Calculated properties

r2SCAN gives Mn5Fe3 (Cmmm) (remark: metallic, and in good metals electrons carry most of the heat) a B/G of 1.82, a vl of 5.36 km s⁻¹, a sound velocity vT (shear mode) of 3.02 km s⁻¹, an average speed of sound of 3.36 km s⁻¹, a Debye temp. of 429 K and a lower limit of lattice thermal conductivity of 1.2 W/mK.
r2SCAN predicts that Sc3CrS6 (R-3) has a B/G of 1.53, a vl of 6.49 km s⁻¹, a sound velocity vT (shear mode) of 3.83 km s⁻¹, an average speed of sound of 4.25 km s⁻¹, a Debye temp. of 464 K and a lower limit of lattice thermal conductivity of 1.1 W/mK.
r2SCAN+U predicts that FeTi(PO4)2 (P21/m) has a B/G of 1.23, a vl of 5.83 km s⁻¹, a sound velocity vT (shear mode) of 3.64 km s⁻¹, an average speed of sound of 4.01 km s⁻¹, a Debye temp. of 523 K and a lower limit of lattice thermal conductivity of 1.4 W/mK.
r2SCAN+U predicts that orthorhombic neodymium cobalt oxide has a B/G of 1.90, a vl of 6.64 km s⁻¹, a sound velocity vT (shear mode) of 3.69 km s⁻¹, an average speed of sound of 4.11 km s⁻¹, a Debye temp. of 554 K and a lower limit of lattice thermal conductivity of 1.6 W/mK.